DFT results

DFT-HSE06 run on Sr6IrO (P-31m), +1.6% uniaxial strain along [0001] finished: computed band gap = 0.0 eV